DFT results

formula & symmetry & system & theory & remark & result \\
\hline
V$_2$Ir$_3$Zn(101) surface & P4/mmm, no. 123 & 10.7-Å-thick slab & HSEsol & - & electronic DOS in a window of about ±0.2 eV centered on the Fermi energy 0.453 states/eV per atom \\
YNi$_2$Ga & - & (11-20) film, with a thickness of about 12 Å, orientation given in the ordered crystal's own axes & DFT-HSE06 & - & electronic DOS in a window of about ±0.2 eV centered on the Fermi energy 0.537 states/eV per atom \\
Mg$_3$Y$_3$Zn$_2$Al & P-62m, no. 189 & - & DFT-PBEsol & - & electronic DOS in a window of about ±0.2 eV centered on the Fermi energy 0.597 states/eV per atom \\
La$_3$Pd$_2$CuAl$_3$ & P-62m, no. 189 & - & DFT-r2SCAN & - & electronic DOS in a window of about ±0.2 eV centered on the Fermi energy 0.539 states/eV per atom \\
Ni$_3$Ga$_2$Al(110) surface & P4/mmm, no. 123 & 6.1-Å-thick slab & r²SCAN+rVV10 & - & electronic DOS in a window of about ±0.2 eV centered on the Fermi energy 0.591 states/eV per atom \\
Ba$_2$Cu$_3$O$_5$ & Immm, no. 71 & - & DFT-PBEsol & - & electronic DOS in a window of about ±0.2 eV centered on the Fermi energy 0.321 states/eV per atom; arithmetic mean of the Voigt and Reuss shear moduli 46.20 GPa; polycrystalline Young's modulus (Hill) 122.3 GPa; ν$_{VRH}$ 0.323; polycrystalline P-wave velocity 5.128 km s⁻¹; isotropic aggregate V$_S$ 2.621 km s⁻¹ \\
Zr2Ni4InGa & P-3m1 & (10-10) surface, 10.8 Å film & DFT-PBEsol & - & electronic DOS in a window of about ±0.2 eV centered on the Fermi energy 0.720 states/eV per atom \\
Pt$_2$AuSn$_4$ & R-3m, no. 166 & - & DFT-HSE06 & - & electronic DOS in a window of about ±0.2 eV centered on the Fermi energy 0.272 states/eV per atom \\
MgRh$_4$Ge$_6$(001) surface & I-42m, no. 121 & 4.5-Å-thick slab & DFT-PBEsol & doubtful & electronic DOS in a window of about ±0.2 eV centered on the Fermi energy 0.783 states/eV per atom \\
AuInSb & P3m1, no. 156 & - & DFT-PBEsol & - & electronic DOS in a window of about ±0.2 eV centered on the Fermi energy 0.519 states/eV per atom; Fermi velocity averaged over the Fermi surface 9.976 10⁵ m/s \\
EuRu$_2$As$_2$(101) surface & I4/mmm, no. 139 & 11.6-Å-thick slab & DFT-HSE06 & - & electronic DOS in a window of about ±0.2 eV centered on the Fermi energy 0.405 states/eV per atom; spin polarization near the Fermi level 15.41 %; highest spin magnetic moment among all atomic sites 6.979 μB \\
Y$_5$InTe$_4$ & I4/m, no. 87 & - & r²SCAN+SOC & - & electronic DOS in a window of about ±0.2 eV centered on the Fermi energy 0.395 states/eV per atom \\
MoIr2 & I41/amd & (001) surface, 11.5 Å film & DFT-HSE06 & - & electronic DOS in a window of about ±0.2 eV centered on the Fermi energy 0.579 states/eV per atom \\
GeSiC(100) surface & I4$_1$md, no. 109 & 10.0-Å-thick slab & DFT-HSE06 & - & electronic DOS in a window of about ±0.2 eV centered on the Fermi energy 0.215 states/eV per atom \\
Ta$_3$In(110) surface & P4/mmm, no. 123 & 4.8-Å-thick slab & DFT (LDA) & doubtful & electronic DOS in a window of about ±0.2 eV centered on the Fermi energy 1.227 states/eV per atom \\
ZrRuNiIn(110) surface & F-43m, no. 216 & 9.0-Å-thick slab & DFT-r2SCAN & - & electronic DOS in a window of about ±0.2 eV centered on the Fermi energy 0.570 states/eV per atom \\